First-principles data

When HfZrTaNbS8 (space group #10) is calculated with r²SCAN+rVV10 (remark: doubtful), the density of states N(E) averaged over approximately EF ± 0.4 eV is 0.356 states/eV per atom.
We ran r2SCAN on PbSi5C3Ge3 (space group #156) and found that its density of states N(E) averaged over approximately EF ± 0.4 eV is 0.251 states/eV per atom.
We ran PBEsol on MnFe2Ni9 (space group Cmmm) (+1.6% biaxial strain in the (001) plane, other dimensions held) and found that its density of states N(E) averaged over approximately EF ± 0.4 eV is 0.833 states/eV per atom, its spin polarization near the Fermi level is -38.07 %, its largest atomic spin magnetic moment is 3.298 μ_B, its energy relative to the unstrained structure is 7.638 meV/atom and its mean in-plane stress (negative in compression) is 6.936 GPa.
When TiMo3Se4Te4 (space group P3m1) (+1% biaxial strain in the (0001) plane) is calculated with SCAN, the density of states N(E) averaged over approximately EF ± 0.4 eV is 0.289 states/eV per atom.